Computed values

| Crystal | Symmetry | System | Method | Remark | Result | measured |
|---|---|---|---|---|---|---|
| Ge$_{4}$SSe$_{2}$Te | Pm, no. 6 | -2% [100] uniaxial strain | PBE0@PBE | - | computed direct gap E$_{g}$,dir 1.669 eV | - |
| WMo$_{3}$S$_{8}$ | Pmm2, no. 25 | (010)-plane biaxial strain: +0.75% | r2SCAN+D3(BJ) | - | computed direct gap E$_{g}$,dir 1.514 eV | - |
| AlBN$_{2}$ | P$\bar{4}$m2, no. 115 | (100)-plane biaxial strain: -1% | GW (G₀W₀@PBE) | - | computed direct gap E$_{g}$,dir 4.381 eV | - |
| MgZn$_{4}$S$_{5}$ | R3m, no. 160 | (0001)-plane biaxial strain: +1% | DFT-LDA | - | m$_{e}$* 0.18 m_0 | - |
| TlCuO | Cmcm | - | DFT (PBEsol) | - | ρ 8.893 g/cm3; average nearest-neighbor distance 2.154 Å; lattice constant a 5.625 Å; lattice constant c 5.085 Å; mean distance d$_{avg}$ of the 4 nearest atoms from the Tl site 2.840 Å | - |
| WMo$_{3}$N$_{4}$ | P2/m, no. 10 | - | PET-MAD-S 1.6 (machine-learned potential) | doubtful: the cells may differ in a second way, such as a distortion that only some of them made, so their differences needn't come from the stated change | average volume per atom 10 Å3/atom | - |
| Ba$_{2}$CaSn$_{3}$O$_{9}$ | Cmmm, no. 65 | - | HSE06 hybrid DFT | - | computed VBM–CBM gap 2.9 eV | - |
| ScGaAl6N8 | Pm | - | DFT (PBEsol) | - | formation energy -1.4 eV/atom | - |
| TlNa$_{2}$AgO$_{2}$ | I4mm, no. 107 | - | DFT (PBEsol) | - | average volume per atom 17 Å3/atom | - |
| Th2Al | I4/mcm | - | SevenNet-l3i5 (machine-learned potential) | without LO-TO splitting | highest phonon wavenumber at q = 0 (without LO–TO splitting) 233 cm^-1 | - |
| MgZnO$_{2}$ | P3m1, no. 156 | - | LAK | - | average volume per atom 12 Å3/atom | - |
| tetragonal BTO | P4mm, no. 99 | -2.4% [110] uniaxial strain | DFT (PBEsol) | - | low-frequency dielectric constant 195 | unstrained BaTiO3 (P4mm): static permittivity 1200 (at 3 GHz) |
| Mn$_{4}$ZnO$_{8}$ | C2/m, no. 12 | - | DFT (PBE) | - | average volume per atom 11 Å3/atom | - |
| hexagonal copper monoselenide | - | - | r2SCAN+D4 | doubtful: it includes the strain energy of another functional's geometry | formation energy -0.2 eV/atom | formation enthalpy -39.5 kJ/mol (α, 298.15 K, direct synthesis calorimetry) |
| Hf2Si2SO7 | Cm | - | r2SCAN meta-GGA | - | lattice constant a 9.237 Å; lattice parameter b 6.538 Å; lattice constant c 6.075 Å; ρ 6.396 g/cm3; average nearest-neighbor distance 1.740 Å; conventional unit-cell parameter β 127.9 degrees | - |
| InGa$_{3}$Al$_{2}$N$_{6}$ | Cm, no. 8 | biaxially strained by +3% in the (001) plane, cell otherwise fixed | DFT-LDA | - | average nearest-neighbor distance 1.950 Å; shortest In–X distance (X in the first shell) 2.112 Å; longest In bond length in the first coordination shell 2.157 Å | - |